N(SiH3)3 on a clean Ti(0001) surface, coverage 0.84 per nm², reacted: split into Si3NH3 (on Ti) and 6 × H (on Ti), 6 Si-H bonds opened by rev-vdW-DF2 (remark: the same calculation in r2SCAN+rVV10 missed its lab check; the program warned about an electronic state) -> reactive adsorption energy from the gas (negative if exothermic) -9.76 eV
α-cristobalite SiO2(101) with 4.9 single silanols per nm², C atom (in C6H13O3V; bonded to 3 H and C; C-C 1.52 Å; one of 2 alike) of the adsorbed product of the step O-VO(OiPr)2* + H → O-VO(OiPr)(OCMe2)* + H2 (earlier: VO(OiPr)3 binds at O-H and loses OiPr as iPrOH), coverage 0.61 per nm² by PBEsol ΔSCF on r2SCAN+rVV10 geometries (remark: not checked against measurements; the product may have lower forms) -> core-level C 1s binding-energy shift (relative to C bonded to 3 H and C in gaseous VO(OiPr)3) -0.55 eV
a-InGaZnO (In:Ga:Zn = 1:4:1), O atom (bonded to 1 In and 2 Ga at 1.84 to 2.24 Å), defect-free quenched configuration #8 by HSE06 on r2SCAN geometries (remark: such values missed their lab check; a learned potential made the glass) -> ¹⁷O C_Q 4.30 MHz
reaction (CH3)2NNH2* → N(CH3)2* + NH2* on Mo(110) precovered with 4.5 N(CH3)2 per nm², A = 1.12 nm² by harmonic transition-state theory on optB88-vdW//rev-vdW-DF2 (remark: the same calculation in rev-vdW-DF2 missed its lab check on clean surfaces' barriers; the layer rearranges into a higher form than its reference, and a lower one may exist; any barrier to entering the layer is left out; only an estimate, as no saddle converged; may be too fast, as any rise to the separated fragments isn't counted) -> log10 of the reactive sticking coefficient at 300 °C, neglecting site blocking by the layer -2.7
NbAl3 (I4/mmm), Pt on Al's site, the lowest of the inequivalent sites, rich limits set by the pure elements or spontaneous vacancies, ignoring other compounds by PBEsol on r2SCAN geometries (remark: not checked against measurements) -> heat of solution of bulk platinum at the Nb-rich limit -1.24 eV, heat of solution of bulk platinum at the Al-rich limit -0.68 eV
gaseous V(OiPr), name: isopropoxovanadium by binary-encounter-Bethe (BEB) theory on G0W0 levels//ωB97X-D3(BJ) (remark: not checked against measurements) -> peak electron-impact TICS 15.8 Å², electron ionization (EI) cross-section peak energy 75 eV
amorphous-phase InGaZnO4, Zn atom (bonded to 4 O; 2.90 Å from the defect) at an O vacancy holding one H (charge -1; as H on metal; the missing O was bonded to 1 In, 1 Ga and 1 Zn; nearest metals Ga at 1.7 Å, Zn at 1.7 Å, In at 2.4 Å, Ga at 2.6 Å and In at 2.9 Å) by DFT-r2SCAN (remark: not checked against measurements; a learned potential made the glass; it may ionize in a larger cell; metals trap two of the electrons, and in HSE06 such forms are almost never as stable as charge +1; without the cell's charged background, about 0.2 eV higher per unit of positive charge; with the core hole its sign may differ) -> Zn 1s BE shift (initial state only) vs. mean Zn BE of the defect-free film -0.07 eV, change in the atom's initial-state Zn 1s binding energy on introducing the defect -0.07 eV
cubic boron arsenide, Ca on the B site by r2SCAN with HSE06 band edges (remark: such peaks were too low in GaN; this method missed its lab check on levels) -> E_em (radiative e⁻ capture, initial charge 0) 0.76 eV
m-hafnium oxide, Zr–Ta complex (Zr_Hf–Ta_Hf), charge 0, spin 1/2, about C1 symmetry, nucleus: Hf with 7 O at 2.04 to 2.26 Å, 3.29 Å from the atom with the most spin by DFT-HSE06 (remark: hardly checked against measurements for such a metal; the isotropic part lacks core polarization) -> isotropic hyperfine coupling constant of ¹⁷⁷Hf 7.29 MHz, axial part (A∥ − A_iso)/2 of the ¹⁷⁷Hf hyperfine tensor 0.27 MHz
Si–N bond-breaking reaction between H3PO4 and SiF3-NHSi(OH)3 (silicon nitride in the cluster approximation) under aqueous conditions, 3 extra explicit H2O, [etchant] = 1 M, associative pathway by ωB97M-V/SMD//B3LYP-D4 (remark: this method missed its lab check) -> Gibbs free energy change at 25 °C from the separated reactants to transition state 4 (H-transfer step) -19.8 kJ mol⁻¹, Gibbs free energy of the fourth intermediate (adduct) relative to the separated reactants at 25 °C -20.3 kJ mol⁻¹, Gibbs energy change from the separated reactants to the fifth transition state (Si–N bond rupture) at 25 °C 4.5 kJ mol⁻¹, Gibbs free energy change from the separated reactants to the product complex at 25 °C -40.8 kJ mol⁻¹
otherwise uncovered GaP(110), reaction Al(CH3)2* → AlCH3* + CH3* (decomposition of an adsorbed fragment; the group's CH3 moves to a surface Ga atom that is bonded to its site, and its Al atom bonds to a surface P atom that is two bonds from its site) at two bonded surface atoms (Ga-CH3 and P-Al(CH3)2), simulation cell of area 1.25 nm² by HSE06-D3(BJ)//r2SCAN+rVV10 (remark: not checked against measurements; the initial surface has a lower form; the surface rearranged as it relaxed) -> reaction energy ΔE 0.01 eV
bilayer of WSSe (S-W-Se from the bottom) on WSSe (Se-W-S from the bottom) sliding from AbA BcB to AbA CaC stacking, ε_biaxial = +4%, registry given bottom first, anions in caps by DFT (LDA) (remark: not checked against measurements; the LDA lacks long-range dispersion) -> interlayer binding energy per unit area 13.07 meV Å⁻²